First-principles data

hexagonal Co2 Sn3 Zr3 [P-62m] by PBEsol+DMFT => calculated E_gap 0.0 eV
tetragonal As2 Ba1 Ni1 V1(100) slab [I-4m2], 4.0 Å slab by HSE06 => calculated E_gap 0.7 eV